Simulation summary

[r2SCAN+rVV10] cubic Cu(111)/trigonal Er2O2Se(0001) (remark: this method failed a lab check: work of separation): work of separation = 1.05 J m-2
[r2SCAN+rVV10] Fm-3m K2S(110) on I-42d CuInSe2(101): work of separation = 0.638 J m-2, shortest interatomic distance across the interface = 2.50 angstrom, interface dipole = -2.38 eV
[r2SCAN+rVV10] rhombohedral PtCoO2(0001)/cubic NdPt2(111): work of separation = 5.05 J m-2, shortest interatomic distance across the interface = 2.57 angstrom, Φ(PtCoO2) − Φ(NdPt2) = 1.87 eV
[r2SCAN+rVV10 with HSE06 band edges] cubic InP(110) contacted by cubic Cu(110) (remark: this method failed a lab check: a barrier's change between two metals on one substrate): φ_Bn = 0.450 eV, φ_Bp = 0.932 eV; vs observed: Cu on InP: Schottky barrier for electrons 0.48 eV (n-type), Schottky barrier for holes 0.85 eV ((110) face, 300 K, p-type, chemically etched surface, I-V)